BiAg$_{2}$TeI$_{3}$ [Cm] was studied in r²SCAN+D4, where its energy of formation equals -0.29 eV/atom.
Within r2SCAN meta-GGA, Ni$_{2}$ScB$_{2}$ [Cmmm] is found to have an energy of formation of -0.27 eV/atom.
RbSbSiS$_{4}$ [P2$_{1}$] was studied in DFT (PBE), where its energy of formation equals -0.76 eV/atom.
Co$_{2}$CeB$_{2}$C [I4/mmm] was studied in r2SCAN meta-GGA, where its energy of formation equals -0.41 eV/atom.